DFT results

Formula, Symmetry, System, Functional, Vacuum work function [eV]
PdNiGe2, "Pmn21, No. 31", "(100) slab, slab thickness = 5.3 Å", PBEsol, 4.4
YNi2B2C, I4/mmm, "(100) surface, 7.1 Å film", r²SCAN, 4.1